First-principles data

r²SCAN run on tetragonal Mn3SrKAs3 (space group P4/nmm, tetragonal) finished: net magnetization = 0.00 μ_B/atom
r²SCAN run on rhombohedral Zn13Pd4Ca2 (space group R3m, rhombohedral) finished: net magnetization = 0.00 μ_B/atom
rev-vdW-DF2 run on cubic dizirconium carbide (space group Fd-3m, cubic) finished: net magnetization = 0.00 μ_B/atom
GGA-PBE run on orthorhombic PtZrSc (space group Fddd, orthorhombic) finished: net magnetization = 0.00 μ_B/atom
r²SCAN run on Li3Ni4Ge2 (space group P-3m1) (remark: the magnetic order is undecided) finished: net magnetization = 0.05 μ_B/atom
HSEsol run on cubic BiNaRb2Cl6 (space group Fm-3m, cubic) finished: net magnetization = 0.00 μ_B/atom
r²SCAN run on K2NaSbS3 (space group Cmc21) finished: net magnetization = 0.00 μ_B/atom
r²SCAN run on tetragonal HgKAs (space group P4/nmm, tetragonal) finished: net magnetization = 0.00 μ_B/atom
r²SCAN run on hexagonal HgPbBaF6 (space group P-6, hexagonal) finished: net magnetization = 0.00 μ_B/atom
r²SCAN run on triclinic Ni2CuTeO6 (space group P-1, triclinic) finished: net magnetization = 0.00 μ_B/atom
r²SCAN run on rhombohedral Fe3La4O12 (space group R-3, rhombohedral) finished: net magnetization = 0.00 μ_B/atom
rev-vdW-DF2 run on cubic OsTaSb (space group F-43m, cubic) finished: net magnetization = 0.00 μ_B/atom
r²SCAN run on orthorhombic Pd4Fe3Na (space group Pmmm, orthorhombic) finished: net magnetization = 1.38 μ_B/atom
r²SCAN+U run on monoclinic MnLi2OF3 (space group C2/m, monoclinic) (remark: the magnetic order is undecided) finished: net magnetization = 0.57 μ_B/atom
r²SCAN run on orthorhombic lithium gallium hydride (space group C2221, orthorhombic) finished: net magnetization = 0.00 μ_B/atom
r²SCAN+rVV10 run on Li2MgSiSe4 (space group I-42m) finished: net magnetization = 0.00 μ_B/atom
HSE run on orthorhombic AlBN2 (space group Pna21, orthorhombic) finished: net magnetization = 0.00 μ_B/atom
r²SCAN+rVV10 run on rhombohedral UTlS3 (space group R-3, rhombohedral) finished: net magnetization = 0.00 μ_B/atom
r²SCAN+U run on orthorhombic VCrLiO4 (space group Imma, orthorhombic) (remark: the magnetic order is undecided) finished: net magnetization = 0.00 μ_B/atom
r²SCAN run on tsumoite (bismuth monotelluride) finished: net magnetization = 0.00 μ_B/atom
r²SCAN+U run on tetragonal cobalt sulfate (space group I-4, tetragonal) finished: net magnetization = 0.00 μ_B/atom
HSEsol run on CsAg3Te2 (space group P-3m1) finished: net magnetization = 0.00 μ_B/atom
r²SCAN+rVV10 run on cubic CdRuMg2 (space group Fm-3m, cubic) finished: net magnetization = 0.00 μ_B/atom
r²SCAN+rVV10 run on tetragonal InRbS2 (space group I4/mcm, tetragonal) finished: net magnetization = 0.00 μ_B/atom